Calculated properties

bare anatase-phase TiO₂ (101) substrate, surface Ti atom (bonded to 5 O and H, and to C of the adsorbate; 0.7 Å below the adsorbate-free surface's top heavy atom) beside intact adsorbed AlEt3, coverage 0.86 per nm² / r2SCAN on r2SCAN+rVV10 geometries (remark: at best metastable, as a reacted form is lower; less sure, as electrons probably drifted into a level that the hole pulls down) / Bader charge on Ti in the core-hole state, including the charge of the hole: 2.00 e
α-BeO, point defect P_Be, in the growth that favours it most, with chemical potentials relative to the elements of 0 eV for P and -2.5 eV for Be / r2SCAN with HSE06 band edges (remark: an unsure finite-size correction; not checked against measurements) / ΔEf(q = -4) with the Fermi energy at the VBM: 37.29 eV / ΔEf(q = -5) with the Fermi energy at the VBM: 45.58 eV
α-cristobalite SiO2(101) with 4.9 single silanols per nm², band of the bend of OH bonded to Si (mixed with the Si-O stretch of OH bonded to Si; motion of the slab's own bonds; the higher in wavenumber of 2 such; one mode per cell) at the reacting site before the step O-MoOCl3* + H → O-MoOCl2* + HCl (earlier: MoOCl4 binds at O-H and loses Cl as HCl), 1.6 nm² cell / r2SCAN+rVV10 / contrib. of named motion to band: 39 %
hexagonal HfB₂ (P6/mmm, hexagonal), AlB2-type structure, in tension along [2-1-10], other stresses relaxed / DFT-r2SCAN (remark: past the first instability in r2SCAN) / σ_true (tension, ε = 12.5%): 49.8 GPa / σ_true (tension, ε = 15%): 55.0 GPa / σ_true (tension, ε = 17.5%): 58.8 GPa / σ_true (tension, ε = 20%): 61.4 GPa / σ_true (tension, ε = 22.5%): 62.7 GPa / σ_true (tension, ε = 25%): 63.1 GPa
otherwise passivated Si(001)-(2×1):H surface, reaction Si(SiH3)4(g) → Si(SiH3)3* + SiH3* (dissociative adsorption) at the two atoms of one dimer (bare Si and bare Si), 2.36 nm² cell / HSE06-D3(BJ)//r2SCAN+rVV10 with a ωB97M-V cluster correction (remark: not checked against measurements) / E(pre-reaction complex) − E(surface) − E(gas-phase reactant): -0.79 eV / relative energy of the product (non-interacting reactants taken as zero): -3.12 eV
hexagonal ZnO (P6₃mc, hexagonal), wurtzite structure, in biaxial tension in (0001), equal strains in the plane, free along its normal / DFT-r2SCAN / separation of the zinc–oxygen neighbours most extended by the load when biaxially strained by 0%: 1.973 Å / separation of the zinc–oxygen neighbours most extended by the load when biaxially strained by 0.8%: 1.979 Å / separation of the zinc–oxygen neighbours most extended by the load when biaxially strained by 2%: 1.988 Å / separation of the zinc–oxygen neighbours most extended by the load when biaxially strained by 4%: 2.005 Å / separation of the zinc–oxygen neighbours most extended by the load when biaxially strained by 5%: 2.013 Å / separation of the zinc–oxygen neighbours most extended by the load when biaxially strained by 5.5%: 2.017 Å
anatase TiO₂ co-doped with 2 Mg and 4 Sb on Ti sites per 12 formula units, lowest arrangement found, stress-free, space group P-1, the ideal anatase cell's axes a ≤ b, single domain at 0 K and fixed strain / DFT-PBEsol (remark: the same calculation in r2SCAN+rVV10 missed its lab check) / static relative permittivity εr (lowest principal value): 14.1 / intermediate principal static dielectric constant: 20.9 / largest principal static dielectric constant: 36.2
partially Br-exchanged GaN(101̄0) (1.0 NH₂ per nm² replaced by Br), originally with one NH₂ on each top Ga and one H on each top N, 0.99 nm² cell / HSE06//r2SCAN+rVV10 / vacuum potential energy step change from the unmodified surface, relative to the deep-slab potential: 0.44 eV